Simulation summary

optB88-vdW run on Ca3PIBr2 (space group P4/mmm) finished: calculated VBM–CBM gap = 1.4 eV